Computed values

According to DFT (PBEsol), TiMo2NbO8 (Immm) has a formation energy of -2.44 eV/atom.

At the PET-MAD-S 1.6 (machine-learned potential) level, cubic ordered Ba0.5Sr0.5Ge3 (Fm-3m) shows a formation energy of -0.02 eV/atom.

At the MACE-MPA-0 (machine-learned potential) level, orthorhombic MnCaAsBr (Pmm2) (remark: not the ground state) shows a formation energy of -0.77 eV/atom.

At the DFT (PBE) level, trigonal ReMoS3Te (P3m1) (remark: doubtful: it includes the strain energy of another functional's geometry) shows a formation energy of -0.42 eV/atom.

At the SevenNet-l3i5 (machine-learned potential) level, CdSn2ZnO4 (P4mm) (remark: doubtful: it includes the strain energy of another functional's geometry) shows a formation energy of -1.03 eV/atom.

At the r2SCAN meta-GGA level, monoclinic Nb4Ta2AsP5 (Cm) shows a formation energy of -1.01 eV/atom.

At the DFT (PBE) level, hexagonal tantalum tungsten selenide TaWSe4 (P-6m2) (remark: doubtful: it includes the strain energy of another functional's geometry) shows a formation energy of -0.67 eV/atom.

According to DFT-LDA, tetragonal calcium strontium zirconium oxide CaSrZr2O6 (P4/mmm) (remark: doubtful: it includes the strain energy of another functional's geometry) has a formation energy of -3.56 eV/atom.

At the PBE+rVV10L level, Cr2MoO9 (Cmmm) (remark: doubtful: it includes the strain energy of another functional's geometry) shows a formation energy of -1.46 eV/atom.

According to PBE+U, rhombohedral silver manganese chromium oxide Ag2MnCr3O8 (R3m) has a formation energy of -1.67 eV/atom.

According to DFT-LDA, trigonal HfSnS2Se2 (P-3m1) (remark: doubtful: it includes the strain energy of another functional's geometry) has a formation energy of -0.92 eV/atom.

At the MACE-MPA-0 (machine-learned potential) level, tetragonal magnesium niobium carbide MgNbC2 (P4/mmm) shows a formation energy of 0.11 eV/atom.

According to DFT (PBEsol), rhombohedral ordered In0.8Al0.2As (R3m) has a formation energy of -0.23 eV/atom.

At the revTPSS level, rhombohedral intermetallic MnFe4 (R-3m) (remark: doubtful) shows a formation energy of 0.18 eV/atom.

At the DFT (PBE) level, rhombohedral Zn7S4Se3 (R3m) (R3m order with 43% unlike pairs) (remark: doubtful: it includes the strain energy of another functional's geometry) shows a formation energy of -0.74 eV/atom.

At the PET-MAD-S 1.6 (machine-learned potential) level, TlHF2 (P4/mmm) shows a formation energy of -1.15 eV/atom.

At the DFT (PBEsol) level, trigonal AlGa2AsSb2 (P3m1) (remark: doubtful: it includes the strain energy of another functional's geometry) shows a formation energy of -0.16 eV/atom.

According to r2SCAN meta-GGA, orthorhombic tantalum niobium tungsten oxide Ta2NbWO8 (Imm2) (remark: doubtful: it includes the strain energy of another functional's geometry) has a formation energy of -2.60 eV/atom.

At the DFT-LDA level, trigonal calcium bismuth selenide Ca2Bi2Se5 (P-3m1) shows a formation energy of -1.13 eV/atom.

According to r2SCAN meta-GGA, ZrSi5N8 (I-4) (remark: doubtful: it includes the strain energy of another functional's geometry) has a formation energy of -1.13 eV/atom.

In experiments on SiC (phase not stated), the formation enthalpy is -15 kcal/mol (298 K). At the rev-vdW-DF2 level, rhombohedral SiC (R3m) shows a formation energy of 0.27 eV/atom.

At the DFT (PBE) level, hexagonal potassium magnesium telluride K6MgTe4 (P63mc) shows a formation energy of -1.05 eV/atom.

At the RPBE level, TiCoCu2Al8 (P422) (remark: doubtful: it includes the strain energy of another functional's geometry) shows a formation energy of -0.11 eV/atom.

At the DFT (PBE) level, tetragonal B12PbSi (P4/mmm) shows a formation energy of 0.29 eV/atom.